Calculated properties

Formula	Space group	Case	Functional	Remark	Result
cubic NiAl	Pm-3m	free-standing (110) slab, 1.82 nm thick,, 9 atomic layers, with 8.6 F atoms/nm² adsorbed in an ordered layer on the top face, 300 K, current along [001]	RPBE on rescaled r2SCAN geometries	not checked against measurements	Sharvin conductance per unit width with EF shifted by -0.2 eV 18.9 G₀/nm; Sharvin conductance per unit width with EF shifted by -0.1 eV 20.3 G₀/nm; Sharvin conductance per unit width with EF shifted by +0.1 eV 20.5 G₀/nm; Sharvin conductance per unit width with EF shifted by +0.2 eV 19.8 G₀/nm
Ir	Fm-3m	free-standing 0.19 nm thick (100) film, 1 atomic layer, 300 K, current along [001]	DFT (r2SCAN)	not checked against measurements; the relaxation wasn't fully converged; magnetic here, unlike the bulk, perhaps spuriously; functionals differ widely on its moments	ballistic conductance normalised to width 7.51 G₀/nm; ballistic conductance per unit cross-sectional area 3.02 ×10¹⁵ S/m²; ballistic G/A as a fraction of the bulk value 1.49; ratio of electrical conductivity to that of the bulk for a common constant relaxation time 1.60; ratio of majority-spin to total ballistic conductance 33 %
cubic Al3Sc	Pm-3m	free-standing (111) slab, 3.07 nm thick,, 13 atomic layers, with 3.5 N atoms/nm² adsorbed in an ordered layer on the top face, 300 K, current along [10-1]	PBEsol on rescaled r2SCAN geometries	not checked against measurements	Sharvin conductance per unit width with EF shifted by -0.2 eV 14.3 G₀/nm; Sharvin conductance per unit width with EF shifted by -0.1 eV 14.1 G₀/nm; Sharvin conductance per unit width with EF shifted by +0.1 eV 14.0 G₀/nm; Sharvin conductance per unit width with EF shifted by +0.2 eV 14.0 G₀/nm
cubic Rh	Fm-3m	free-standing (100) slab, 0.38 nm thick,, 2 atomic layers, 300 K, current along [011]	PBEsol on rescaled r2SCAN geometries	not checked against measurements; functionals differ widely on its moments	ballistic conductance normalised to width 12.0 G₀/nm; ballistic conductance per unit cross-sectional area 2.46 ×10¹⁵ S/m²; ballistic G/A as a fraction of the bulk value 1.06; ratio of electrical conductivity to that of the bulk for a common constant relaxation time 0.695; ratio of majority-spin to total ballistic conductance 46 %
cubic Cu	Fm-3m	free-standing (111) slab, 2.27 nm thick,, 11 atomic layers, 300 K, current along [10-1]	PBEsol on rescaled r2SCAN geometries	not checked against measurements	ballistic conductance normalised to width 34.8 G₀/nm; ballistic conductance per unit cross-sectional area 1.19 ×10¹⁵ S/m²; ballistic G/A as a fraction of the bulk value 1.01; ratio of electrical conductivity to that of the bulk for a common constant relaxation time 0.946
cubic RhAl	Pm-3m	free-standing (110) slab, 0.63 nm thick,, 3 atomic layers, with 8 F atoms/nm² adsorbed in an ordered layer on the top face, 300 K, current along [001]	RPBE on rescaled r2SCAN geometries	not checked against measurements	Sharvin conductance per unit width with EF shifted by -0.2 eV 5.81 G₀/nm; Sharvin conductance per unit width with EF shifted by -0.1 eV 5.41 G₀/nm; Sharvin conductance per unit width with EF shifted by +0.1 eV 5.27 G₀/nm; Sharvin conductance per unit width with EF shifted by +0.2 eV 4.99 G₀/nm
cubic RuAl	Pm-3m	free-standing (111) slab, 0.78 nm thick,, 9 atomic layers, both faces Al-terminated, with 6.5 F atoms/nm² adsorbed in an ordered layer on the top face, 300 K, current along [10-1]	RPBE on rescaled r2SCAN geometries	not checked against measurements	ballistic conductance normalised to width 5.56 G₀/nm; ballistic conductance per unit cross-sectional area 0.549 ×10¹⁵ S/m²; ballistic G/A as a fraction of the bulk value 0.414; ratio of electrical conductivity to that of the bulk for a common constant relaxation time 0.226; ballistic conductance normalized to the clean-film value in the same crystallographic direction 1.09
hexagonal MoP	P-6m2	free-standing (0001) slab, 3.02 nm thick,, 19 atomic layers, both faces P-terminated, 300 K, current along [11-20]	RPBE on rescaled r2SCAN geometries	not checked against measurements	ballistic conductance normalised to width 21.4 G₀/nm; ballistic conductance per unit cross-sectional area 0.546 ×10¹⁵ S/m²; ballistic G/A as a fraction of the bulk value 0.903; ratio of electrical conductivity to that of the bulk for a common constant relaxation time 0.685
cubic Au	Fm-3m	free-standing (111) slab, 0.71 nm thick,, 3 atomic layers, 300 K, current along [10-1]	PBEsol + non-self-consistent spin-orbit coupling on rescaled r2SCAN geometries	not checked against measurements	ballistic conductance normalised to width 9.14 G₀/nm; ballistic conductance per unit cross-sectional area 1.00 ×10¹⁵ S/m²; ballistic G/A as a fraction of the bulk value 1.09; ratio of electrical conductivity to that of the bulk for a common constant relaxation time 1.06
cubic Mo	Im-3m	free-standing (100) slab, 0.47 nm thick,, 3 atomic layers, 300 K, current along [011]	RPBE on rescaled r2SCAN geometries	not checked against measurements	ballistic conductance normalised to width 8.46 G₀/nm; ballistic conductance per unit cross-sectional area 1.38 ×10¹⁵ S/m²; ballistic G/A as a fraction of the bulk value 1.18; ratio of electrical conductivity to that of the bulk for a common constant relaxation time 0.756; ratio of majority-spin to total ballistic conductance 62 %
CoSi2	Fm-3m	free-standing 1.24 nm thick (100) film, 9 atomic layers, both faces Si-terminated, with 7.1 H atoms/nm² adsorbed in an ordered layer on the top face, 300 K, current along [011]	DFT (r2SCAN)	not checked against measurements	Sharvin conductance per unit width with EF shifted by -0.2 eV 13.2 G₀/nm; Sharvin conductance per unit width with EF shifted by -0.1 eV 13.3 G₀/nm; Sharvin conductance per unit width with EF shifted by +0.1 eV 11.9 G₀/nm; Sharvin conductance per unit width with EF shifted by +0.2 eV 11.2 G₀/nm
cubic Nb	Im-3m	free-standing (111) slab, 0.48 nm thick,, 5 atomic layers, 300 K, current along [10-1]	PBEsol on rescaled r2SCAN geometries	not checked against measurements	ballistic conductance normalised to width 4.06 G₀/nm; ballistic conductance per unit cross-sectional area 0.663 ×10¹⁵ S/m²; ballistic G/A as a fraction of the bulk value 0.347; ratio of electrical conductivity to that of the bulk for a common constant relaxation time 0.196
cubic IrAl	Pm-3m	free-standing (110) slab, 2.33 nm thick,, 11 atomic layers, 300 K, current along [001]	PBEsol + non-self-consistent spin-orbit coupling on rescaled r2SCAN geometries	not checked against measurements	ballistic conductance normalised to width 12.9 G₀/nm; ballistic conductance per unit cross-sectional area 0.430 ×10¹⁵ S/m²; ballistic G/A as a fraction of the bulk value 1.32; ratio of electrical conductivity to that of the bulk for a common constant relaxation time 1.04
cubic W	Im-3m	free-standing (110) slab, 0.67 nm thick,, 3 atomic layers, with 7 Cl atoms/nm² adsorbed in an ordered layer on the top face, 300 K, current along [1-1-1]	PBEsol on rescaled r2SCAN geometries	not checked against measurements; the adsorbed atoms are so close that they probably repel and overlap	Sharvin conductance per unit width with EF shifted by -0.2 eV 9.26 G₀/nm; Sharvin conductance per unit width with EF shifted by -0.1 eV 8.98 G₀/nm; Sharvin conductance per unit width with EF shifted by +0.1 eV 9.44 G₀/nm; Sharvin conductance per unit width with EF shifted by +0.2 eV 8.93 G₀/nm
tetragonal MoSi2	I4/mmm	free-standing (001) slab, 1.17 nm thick,, 9 atomic layers, both faces Si-terminated and cut 1.29 Å above the next Mo layer, with 9.7 O atoms/nm² adsorbed in an ordered layer on the top face, 300 K, current along [110]	RPBE on rescaled r2SCAN geometries	not checked against measurements; partly reconstructed from the ideal cut	ballistic conductance normalised to width 3.37 G₀/nm; ballistic conductance per unit cross-sectional area 0.220 ×10¹⁵ S/m²; ballistic G/A as a fraction of the bulk value 1.90; ratio of electrical conductivity to that of the bulk for a common constant relaxation time 1.37; ballistic conductance normalized to the clean-film value in the same crystallographic direction 0.896
cubic TiN	Fm-3m	free-standing (111) slab, 1.83 nm thick,, 15 atomic layers, both faces Ti-terminated, 300 K, current along [1-21]	PBEsol on rescaled r2SCAN geometries	not checked against measurements	ballistic conductance normalised to width 14.7 G₀/nm; ballistic conductance per unit cross-sectional area 0.627 ×10¹⁵ S/m²; ballistic G/A as a fraction of the bulk value 0.484; ratio of electrical conductivity to that of the bulk for a common constant relaxation time 0.265; ratio of majority-spin to total ballistic conductance 42 %
NiSi	Pnma	free-standing 0.56 nm thick (001) film, 8 atomic layers, both faces Si-terminated and cut 0.59 Å above the next Ni layer, 300 K, current along [010]	PBEsol on rescaled r2SCAN geometries	not checked against measurements; a slightly lower magnetic state may exist	Sharvin conductance per unit width with EF shifted by -0.2 eV 4.92 G₀/nm; Sharvin conductance per unit width with EF shifted by -0.1 eV 6.60 G₀/nm; Sharvin conductance per unit width with EF shifted by +0.1 eV 6.50 G₀/nm; Sharvin conductance per unit width with EF shifted by +0.2 eV 6.22 G₀/nm